First-principles data

crystal & symmetry & case & theory & result \\
\hline
Ge4 Ni4 Sr3 & #217 & neutral Ge on the Ni site (GeNi), 33-atom host supercell, chemical potentials taken from the elemental phases & r2SCAN+rVV10 & formation energy 0.8 eV \\
Al2 Bi1 La1 O6 & #44 & - & PBEsol & computed widest gap in the density of states around E$_{F}$ 2.915 eV; computed energy gap between occupied and unoccupied states 2.915 eV \\
AgAl & P4/mmm & (100) surface, 10.0 Å film & vdW-DF & E$_{vac}$ − E$_{F}$ 4.1 eV \\
La2 Mg1 O6 Sn1 & #148 & (11-20) slab, t$_{film}$ = 5.7 Å & PBEsol & E$_{surf}$ 1.0 J/m² \\
ordered MoSe$_{1.75}$S$_{0.25}$ & #160 & As substituting for Se (AsSe) (site 3 of 3), substituted fraction x = 1/14 & HSE06+D3(BJ) & computed widest gap in the density of states around E$_{F}$ 0.468 eV; computed energy gap between occupied and unoccupied states 0.000 eV \\
Cl3 Hg1 I1 In2 Pb1 & #8 & - & PET-OMat-S+D3(BJ) (machine-learned potential) & formation energy from the elements -0.9 eV per atom \\
Cu2 Sc2 Zn3 & #12 & Ga substituting for Zn (GaZn) (12-fold site), substituted fraction x = 1/12 & HSE03 & density of states within about 0.4 eV of the Fermi energy 0.497 states/eV per atom \\
As1 Cu3 Se4 & #31 & (010) slab, t$_{film}$ = 13.4 Å & r²SCAN & E$_{vac}$ − E$_{F}$ 5.5 eV \\